## freestanding HfO<sub>2</sub> membrane with (110) faces and 6 cation layers, derived from the tetragonal P42/nmc polymorph, indexed on a 3.6 × 3.6 × 5.2 Å cell, 2×1 cell, bare, held to its symmetry
LDA on r²SCAN+rVV10 geometries results
remark: not checked against measurements
parent bulk phase energy with the monoclinic (P21/c) bulk set to zero: 114.6 meV per cation

## a free-standing (011) film of 4 cation layers cut from polar orthorhombic (Pca21) Hf0.5Zr0.5O2, polar axis c, Hf and Zr in alternate planes, 1×2 cell, with 1 × (O²⁻ added on the positive face and O²⁻ taken off on the negative face) per 75 Å² cell, faces named by its polarization as cut
HSE06 on r²SCAN+rVV10 geometries results
remark: not checked against measurements
parent bulk phase energy with the monoclinic (P21/c) bulk set to zero: 66.5 meV per cation

## a free-standing (100) film of 5 cation layers cut from polar orthorhombic (Pca21) ZrO2, polar axis c, bare
one-shot HSE06 on r²SCAN+rVV10 orbitals and geometries results
remark: not checked against measurements
parent bulk phase energy with the monoclinic (P21/c) bulk set to zero: 62.4 meV per cation